First-principles data

| crystal | symmetry | method | result |
|---|---|---|---|
| AuSe2 | P2_1/m, monoclinic | DFT (r2SCAN) | maximum ρλ over the transport axes 350 ×10⁻¹⁶ Ω m² |
| Cs2Ca2P6O18·2H2O | P21/c | DFT (r2SCAN) | abs(C_Q) for Ca 2.10 MHz; highest Ca NQR frequency 0.437 MHz |